DFT results

At the PET-OMat-S+D3(BJ) (machine-learned potential) level, Ga4Sb3Bi (space group Cc) shows a VRH shear modulus G of 25.44 GPa, a Young's modulus (Voigt–Reuss–Hill average) of 64.61 GPa, an ω_max(Γ) of the simulation cell of 215.0 cm⁻¹ and an energy relative to the ordered Pm structure of -0.128 meV per atom. At the SevenNet-0 (machine-learned potential) level, AgBiNb4O12 (space group P-1, No. 2) shows a VRH shear modulus G of 17.11 GPa and a Young's modulus (Voigt–Reuss–Hill average) of 45.40 GPa. At the MACE-MPA-0 (machine-learned potential) level, MnCoPt2 (space group Pmmm) shows a VRH shear modulus G of 88.10 GPa, a Young's modulus (Voigt–Reuss–Hill average) of 231.2 GPa and an ω_max(Γ) of the simulation cell of 247.2 cm⁻¹. According to MACE-MPA-0 (machine-learned potential), Sb3Al4P4As3 (space group R3m, No. 160) has a VRH shear modulus G of 16.45 GPa, a Young's modulus (Voigt–Reuss–Hill average) of 43.78 GPa, a Poisson's ratio (Voigt–Reuss–Hill average) of 0.331, a longitudinal sound velocity v_l (polycrystalline) of 4.154 km/s, a transverse acoustic velocity v_T in polycrystalline form of 2.090 km/s and an elastic-constant Debye temperature T_D of 235.9 K.